Calculated properties

crystal  case  theory  remark  log10 of the reactive sticking coefficient at 300 °C, neglecting site blocking by the layer
the reaction MoO2Cl2* → MoOCl2* + O* on Mo(110) precovered with 10.7 H per nm²  1.12 nm² cell  harmonic transition-state theory on r²SCAN+rVV10//rev-vdW-DF2  the same calculation in rev-vdW-DF2 missed its lab check on clean surfaces' barriers; the layer rearranges into a higher form than its reference, and a lower one may exist; may be too fast, as any rise to the separated fragments isn't counted  0.0